{"compound": "Al3GaO6", "space_group": "Cm", "system": "H substituting for O (site 3 of 6), 1 in 24", "method": "DFT-PBEsol", "substitution energy [eV]": 7.03}
{"compound": "ordered Zr0.75Ti0.25C", "space_group": "Pm-3m", "system": "substitutional Cl impurity at the C site (Cl_C) (next to 6 Zr), 1 in 16", "method": "r2SCAN+rVV10", "remark": "doubtful: it includes the strain energy of another functional's geometry", "substitution energy [eV]": 0.27}
{"compound": "NiCu2Al3", "space_group": "P2/m", "system": "substitutional Li impurity at the Ni site (Li_Ni), 1 in 4", "method": "DFT-r2SCAN", "remark": "doubtful: it includes the strain energy of another functional's geometry", "substitution energy [eV]": 1.28}
{"compound": "ordered InAs0.75P0.25", "space_group": "P-43m", "system": "substitutional Si impurity at the As site (Si_As), 1 in 12", "method": "DFT-PBE", "remark": "doubtful", "substitution energy [eV]": 1.47}
{"compound": "rock-salt CdS", "space_group": "Fm-3m", "system": "substitutional Bi impurity at the S site (Bi_S), 1 in 16", "method": "DFT-PBE", "remark": "doubtful: it includes the strain energy of another functional's geometry", "substitution energy [eV]": 2.69}
{"compound": "Re2Al", "space_group": "I4/mmm", "system": "substitutional Mn impurity at the Re site (Mn_Re), 1 in 18", "method": "LAK", "remark": "doubtful: it includes the strain energy of another functional's geometry", "substitution energy [eV]": 1.25}
{"compound": "TaMoSe4", "space_group": "P-6m2", "system": "substitutional vanadium impurity at the Mo site, under -0.75% of biaxial strain in the (0001) plane, 1 in 4", "method": "rev-vdW-DF2", "remark": "doubtful: it includes the strain energy of another functional's geometry", "substitution energy [eV]": 0.08}
{"compound": "ordered Ge0.4Si0.6", "space_group": "P-1", "system": "substitutional Sb impurity at the Si site (Sb_Si) (next to 3 Ge and 1 Si), 1 in 18", "method": "PET-MAD-S 1.6 (machine-learned potential)", "substitution energy [eV]": 0.73}
{"compound": "rock-salt ScN", "system": "substitutional Zr impurity at the Sc site (Zr_Sc), 1 in 16", "method": "DFT-PBE", "substitution energy [eV]": -0.32}
{"compound": "YAgGe", "space_group": "P31m", "system": "substitutional Si impurity at the Ge site (Si_Ge) (next to 3 Ag and 6 Y), 1 in 9", "method": "DFT-PBEsol", "substitution energy [eV]": 0.16}
{"compound": "LaRuSi", "space_group": "P4/nmm", "system": "substitutional Sb impurity at the Si site (Sb_Si), 1 in 8", "method": "SevenNet-0 (machine-learned potential)", "substitution energy [eV]": 0.15}
{"compound": "RuCoNiGe6", "space_group": "P3m1", "system": "substitutional In impurity at the Ge site (In_Ge) (next to 1 Co, 6 Ge and 3 Ru), 1 in 24", "method": "optB88-vdW", "remark": "doubtful: it includes the strain energy of another functional's geometry", "substitution energy [eV]": -0.10}
{"compound": "TaWSSe3", "space_group": "P3m1", "system": "P substituting for S, 1 in 4", "method": "MACE-MPA-0 (machine-learned potential)", "remark": "doubtful: it includes the strain energy of another functional's geometry", "substitution energy [eV]": 1.62}
{"compound": "ordered SnSi1.5Ge0.5C2", "space_group": "P3m1", "system": "substitutional P impurity at the C site (P_C) (next to 3 Si and 1 Sn), 1 in 16", "method": "DFT-PBEsol", "remark": "doubtful: it includes the strain energy of another functional's geometry", "substitution energy [eV]": -0.69}
{"compound": "ordered W0.75Mo0.25Se1.5Te0.5", "space_group": "Pmm2", "system": "substitutional Sb impurity at the Te site (Sb_Te), 1 in 4", "method": "DFT-PBE", "remark": "doubtful: it includes the strain energy of another functional's geometry", "substitution energy [eV]": 1.41}
{"compound": "Ge3SiO8", "space_group": "C2/m", "system": "Ga substituting for Si, 1 in 4", "method": "PET-OMat-S (machine-learned potential)", "substitution energy [eV]": 3.75}
{"compound": "SnSiO4", "space_group": "P21", "system": "Ge substituting for Sn, 1 in 6", "method": "SCAN", "remark": "doubtful: it includes the strain energy of another functional's geometry", "substitution energy [eV]": -0.79}
{"compound": "Hf3WAl2C2", "space_group": "P3m1", "system": "substitutional P impurity at the C site (P_C) (next to 3 Hf and 3 W), 1 in 8", "method": "DFT-PBE", "remark": "doubtful: it includes the strain energy of another functional's geometry", "substitution energy [eV]": 0.95}
{"compound": "Cu", "system": "Al on a lattice site (Al_Cu), 1 in 27", "method": "DFT-PBEsol", "remark": "doubtful", "substitution energy [eV]": -0.84}
{"compound": "InB2AlP4", "space_group": "Amm2", "system": "Si substituting for Al (site 1 of 2), 1 in 4", "method": "DFT-PBEsol", "substitution energy [eV]": 1.10}
{"compound": "ordered GaP0.4As0.6", "space_group": "Cm", "system": "substitutional Si impurity at the Ga site (Si_Ga) (site 1 of 5), 1 in 15", "method": "DFT-PBEsol", "remark": "doubtful", "substitution energy [eV]": 1.30}
{"compound": "Pb3S2Se", "space_group": "I4/mmm", "system": "P substituting for S, 1 in 10", "method": "SevenNet-l3i5 (machine-learned potential)", "substitution energy [eV]": 1.24}
{"compound": "Sn2Si4C5Ge", "space_group": "Cm", "system": "substitutional B impurity at the Si site (B_Si) (site 1 of 4), 1 in 12", "method": "DFT-PBEsol", "remark": "doubtful", "substitution energy [eV]": 0.37}
{"compound": "ordered ZnS0.6Se0.4", "space_group": "Cm", "system": "substitutional Br impurity at the S site (Br_S) (site 2 of 3), 1 in 9", "method": "DFT-r2SCAN", "remark": "doubtful: it includes the strain energy of another functional's geometry", "substitution energy [eV]": 2.11}
{"compound": "ordered W0.5Mo0.5O3", "space_group": "Pm", "system": "substitutional vanadium impurity at the W site, 1 in 4", "method": "DFT-r2SCAN", "remark": "doubtful: it includes the strain energy of another functional's geometry", "substitution energy [eV]": 1.82}
{"compound": "HfSn3O8", "space_group": "C222", "system": "substitutional Sb impurity at the Sn site (Sb_Sn) (site 2 of 2), 1 in 12", "method": "r2SCAN+rVV10", "remark": "doubtful: it includes the strain energy of another functional's geometry", "substitution energy [eV]": 2.15}
{"compound": "SnPtS3Se", "space_group": "Pm", "system": "substitutional vanadium impurity at the Sn site, 1 in 4", "method": "PBE+D3(BJ)", "substitution energy [eV]": -0.11}
{"compound": "InGa2BP4", "space_group": "P3m1", "system": "substitutional Pb impurity at the In site (Pb_In), 1 in 4", "method": "DFT-PBEsol", "remark": "doubtful: it includes the strain energy of another functional's geometry", "substitution energy [eV]": 1.44}
{"compound": "K2NaGaAs2", "space_group": "C2/c", "system": "substitutional Pb impurity at the Ga site (Pb_Ga), 1 in 4", "method": "DFT-r2SCAN", "substitution energy [eV]": 1.29}
{"compound": "ordered Ta0.5Nb0.5C", "space_group": "R-3m", "system": "substitutional Sc impurity at the Ta site (Sc_Ta), 1 in 8", "method": "DFT-PBEsol", "substitution energy [eV]": -0.82}
{"compound": "Zr3PtS4Te4", "space_group": "Pm", "system": "substitutional Cl impurity at the S site (Cl_S) (site 1 of 4), 1 in 8", "method": "r2SCAN+D3(BJ)", "substitution energy [eV]": -0.40}
{"compound": "HfTi2N3", "space_group": "P-3m1", "system": "substitutional C impurity at the N site (C_N) (next to 6 Ti), 1 in 12", "method": "PET-MAD-S 1.6 (machine-learned potential)", "substitution energy [eV]": 1.37}